Relaxed structures from a DFT study of Ga on As's site next to interstitial Li in GaAs (F-43m)

They can include metastable forms, forms that only their symmetry keeps from distorting, and reference structures, such as a clean host or a free molecule. Many lattices were held, and may come from another functional. Learned potentials proposed many of the starting structures, and made any amorphous part.

A supercell with the defect (31 As, 33 Ga and 1 Li atoms, net moment 1 μB), relaxed in r2SCAN:
65
Lattice="0 0 -11.3358 11.3362 0 0 0 -11.3362 0" pbc="T T T"
Ga 2.861 -8.537 -11.304
Ga 8.498 -8.509 -11.329
Ga 0.006 -5.688 -11.291
Ga 5.657 -5.659 -11.328
Ga 8.466 -2.798 -11.3
As 1.418 -9.921 -9.916
As 7.084 -9.922 -9.915
As 4.251 -7.082 -9.905
As 9.911 -7.097 -9.898
As 7.083 -4.253 -9.922
As 1.427 -4.249 -9.91
As 4.246 -1.414 -9.928
As 9.94 -1.422 -9.912
Ga 2.83 -11.326 -8.512
Ga 8.518 -11.328 -8.508
Ga 0.008 -8.492 -8.486
Ga 5.669 -8.498 -8.496
Ga 2.845 -5.653 -8.483
Ga 8.491 -5.656 -8.509
Ga 0.021 -2.829 -8.483
Ga 5.683 -2.82 -8.523
As 4.248 -9.91 -7.089
As 9.943 -9.926 -7.078
As 1.422 -7.058 -7.055
As 7.085 -7.072 -7.083
As 4.288 -4.225 -7.113
As 9.899 -4.242 -7.099
As 1.453 -1.405 -7.096
As 7.092 -1.401 -7.1
Ga 5.681 -11.318 -5.682
Ga 2.846 -8.488 -5.655
Ga 8.469 -8.537 -5.703
Ga 5.648 -5.664 -5.667
Ga 11.291 -5.622 -5.658
Ga 2.853 -2.838 -5.677
Ga 8.492 -2.821 -5.677
Ga 0.021 -0.021 -5.669
As 1.428 -9.928 -4.253
Ga 1.502 -4.187 -4.304
As 7.074 -4.242 -4.258
As 4.283 -1.395 -4.279
As 9.897 -1.401 -4.254
As 7.084 -9.915 -4.248
As 4.261 -7.089 -4.231
As 9.877 -7.124 -4.248
Li 0.045 -5.61 -2.881
Ga 2.818 -5.624 -2.882
Ga 11.29 -2.854 -2.886
Ga 2.842 -0.023 -2.85
Ga 8.49 -11.328 -2.844
Ga 0.009 -8.548 -2.812
Ga 5.658 -8.511 -2.843
Ga 8.43 -5.681 -2.816
Ga 5.647 -2.833 -2.837
As 4.25 -9.934 -1.424
As 9.911 -9.939 -1.405
As 1.46 -7.124 -1.378
As 7.056 -7.109 -1.394
As 4.258 -4.272 -1.415
As 9.872 -4.247 -1.372
As 1.417 -1.447 -1.444
As 7.081 -1.416 -1.428
Ga 2.842 -2.847 -0.017
Ga 0.007 -0.017 -0.011
Ga 5.665 -0.004 -0.003

A supercell with the defect (31 As, 33 Ga and 1 Li atoms, net moment 1 μB), relaxed in HSE06:
65
Lattice="0 0 -11.3358 11.3362 0 0 0 -11.3362 0" pbc="T T T"
Ga 2.861 -8.537 -11.302
Ga 8.503 -8.505 -11.325
Ga 0.01 -5.685 -11.295
Ga 5.66 -5.659 -11.326
Ga 8.467 -2.8 -11.301
As 1.418 -9.922 -9.915
As 7.086 -9.92 -9.914
As 4.25 -7.079 -9.906
As 9.916 -7.091 -9.897
As 7.084 -4.253 -9.922
As 1.427 -4.246 -9.911
As 4.248 -1.411 -9.927
As 9.94 -1.422 -9.913
Ga 2.836 -11.323 -8.508
Ga 8.517 -11.331 -8.507
Ga 0.009 -8.492 -8.486
Ga 5.669 -8.496 -8.498
Ga 2.844 -5.651 -8.483
Ga 8.493 -5.656 -8.508
Ga 0.023 -2.826 -8.483
Ga 5.683 -2.82 -8.522
As 4.251 -9.906 -7.085
As 9.942 -9.927 -7.08
As 1.422 -7.057 -7.054
As 7.083 -7.07 -7.086
As 4.288 -4.225 -7.113
As 9.894 -4.235 -7.102
As 1.454 -1.4 -7.098
As 7.088 -1.4 -7.099
Ga 5.681 -11.317 -5.677
Ga 2.848 -8.486 -5.652
Ga 8.463 -8.544 -5.709
Ga 5.65 -5.663 -5.666
Ga 11.273 -5.632 -5.669
Ga 2.861 -2.827 -5.681
Ga 8.489 -2.819 -5.674
Ga 0.023 -0.017 -5.669
As 1.429 -9.925 -4.252
As 9.868 -7.133 -4.253
Ga 1.513 -4.193 -4.305
As 7.073 -4.241 -4.256
As 4.284 -1.392 -4.275
As 9.895 -1.396 -4.257
As 7.084 -9.916 -4.245
As 4.266 -7.091 -4.229
Li 0.027 -5.637 -2.923
Ga 2.825 -5.635 -2.87
Ga 11.275 -2.854 -2.881
Ga 8.492 -11.328 -2.84
Ga 0.008 -8.549 -2.812
Ga 5.661 -8.511 -2.838
Ga 8.427 -5.685 -2.82
Ga 5.647 -2.833 -2.833
Ga 2.841 -0.022 -2.847
As 4.25 -9.934 -1.421
As 9.912 -9.937 -1.402
As 1.457 -7.124 -1.378
As 7.059 -7.109 -1.391
As 4.26 -4.27 -1.41
As 9.872 -4.257 -1.377
As 1.414 -1.452 -1.447
As 7.082 -1.415 -1.426
Ga 2.844 -2.843 -0.013
Ga 0.009 -0.017 -0.009
Ga 5.669 -0.002 -0.001

A supercell with the defect (31 As, 33 Ga and 1 Li atoms, net moment 1 μB), relaxed in PBEsol:
65
Lattice="0 0 -11.3358 11.3362 0 0 0 -11.3362 0" pbc="T T T"
Ga 2.861 -8.537 -11.302
Ga 8.498 -8.507 -11.332
Ga 0.004 -5.686 -11.3
Ga 5.656 -5.657 -11.333
Ga 8.461 -2.793 -11.294
As 1.42 -9.922 -9.915
As 7.086 -9.922 -9.915
As 4.252 -7.078 -9.907
As 9.914 -7.097 -9.9
As 7.083 -4.255 -9.922
As 1.426 -4.246 -9.915
As 4.251 -1.415 -9.921
As 9.943 -1.422 -9.908
Ga 2.829 -11.33 -8.509
Ga 8.516 -11.33 -8.506
Ga 0.006 -8.496 -8.488
Ga 5.665 -8.5 -8.499
Ga 2.839 -5.653 -8.487
Ga 8.493 -5.658 -8.51
Ga 0.021 -2.835 -8.479
Ga 5.687 -2.823 -8.519
As 4.251 -9.916 -7.087
As 9.946 -9.93 -7.076
As 1.421 -7.062 -7.06
As 7.082 -7.071 -7.087
As 9.906 -4.252 -7.095
As 4.287 -4.226 -7.114
As 1.453 -1.409 -7.092
As 7.099 -1.407 -7.095
Ga 5.685 -11.323 -5.68
Ga 2.846 -8.49 -5.66
Ga 8.464 -8.542 -5.709
Ga 5.646 -5.666 -5.667
Ga 11.306 -5.627 -5.652
Ga 2.855 -2.84 -5.676
Ga 8.502 -2.827 -5.672
Ga 0.02 -0.026 -5.662
As 1.426 -9.923 -4.255
As 9.874 -7.125 -4.258
Ga 1.492 -4.18 -4.31
As 7.073 -4.242 -4.259
As 4.281 -1.393 -4.277
As 7.083 -9.915 -4.246
As 4.253 -7.085 -4.232
As 9.904 -1.406 -4.244
Li 0.042 -5.602 -2.89
Ga 2.805 -5.618 -2.888
Ga 11.303 -2.862 -2.879
Ga 8.492 -11.328 -2.844
Ga 0.006 -8.538 -2.814
Ga 5.656 -8.506 -2.847
Ga 8.434 -5.68 -2.819
Ga 5.645 -2.834 -2.835
Ga 2.836 -0.019 -2.849
As 4.251 -9.932 -1.426
As 9.913 -9.937 -1.405
As 1.464 -7.121 -1.38
As 7.056 -7.107 -1.396
As 4.252 -4.27 -1.418
As 9.869 -4.24 -1.37
As 1.416 -1.442 -1.44
As 7.079 -1.413 -1.428
Ga 2.844 -2.84 -0.015
Ga 0.006 -0.014 -0.007
Ga 5.663 -0.002 -0.001

A supercell with the defect (31 As, 33 Ga and 1 Li atoms, net moment 1 μB), relaxed in RPBE:
65
Lattice="0 0 -11.3358 11.3362 0 0 0 -11.3362 0" pbc="T T T"
Ga 2.867 -8.541 -11.299
Ga 8.501 -8.506 -11.331
Ga 0.007 -5.688 -11.299
Ga 5.656 -5.659 -11.33
Ga 8.461 -2.79 -11.293
As 1.417 -9.922 -9.916
As 7.087 -9.922 -9.916
As 4.251 -7.079 -9.903
As 9.915 -7.097 -9.899
As 7.083 -4.255 -9.923
As 1.427 -4.248 -9.914
As 4.247 -1.413 -9.929
As 9.947 -1.423 -9.908
Ga 2.832 -11.327 -8.512
Ga 8.521 -11.328 -8.509
Ga 0.01 -8.492 -8.486
Ga 5.67 -8.498 -8.498
Ga 2.838 -5.654 -8.482
Ga 8.494 -5.657 -8.51
Ga 0.024 -2.835 -8.479
Ga 5.686 -2.817 -8.525
As 4.249 -9.91 -7.089
As 9.949 -9.929 -7.077
As 1.416 -7.058 -7.051
As 7.083 -7.068 -7.086
As 4.289 -4.225 -7.116
As 9.902 -4.247 -7.096
As 1.455 -1.406 -7.094
As 7.097 -1.402 -7.1
Ga 5.684 -11.317 -5.685
Ga 2.844 -8.488 -5.657
Ga 8.464 -8.542 -5.712
Ga 5.645 -5.664 -5.665
Ga 2.86 -2.835 -5.681
Ga 8.497 -2.823 -5.675
Ga 0.023 -0.025 -5.663
Ga 11.294 -5.624 -5.646
As 1.427 -9.923 -4.253
As 9.871 -7.128 -4.252
Ga 1.497 -4.18 -4.312
As 7.074 -4.241 -4.259
As 4.283 -1.392 -4.28
As 7.084 -9.915 -4.247
As 4.254 -7.086 -4.229
As 9.9 -1.403 -4.249
Li 0.044 -5.609 -2.883
Ga 2.805 -5.623 -2.884
Ga 11.291 -2.866 -2.883
Ga 8.491 -11.328 -2.842
Ga 0.007 -8.538 -2.812
Ga 5.657 -8.508 -2.845
Ga 8.433 -5.68 -2.816
Ga 5.642 -2.836 -2.837
Ga 2.834 -0.024 -2.849
As 4.25 -9.936 -1.428
As 9.914 -9.938 -1.403
As 1.467 -7.125 -1.377
As 7.055 -7.109 -1.393
As 4.251 -4.275 -1.417
As 9.868 -4.244 -1.367
As 1.41 -1.45 -1.445
As 7.078 -1.415 -1.431
Ga 2.841 -2.843 -0.017
Ga 0.009 -0.017 -0.01
Ga 5.666 -0.002 -0.004
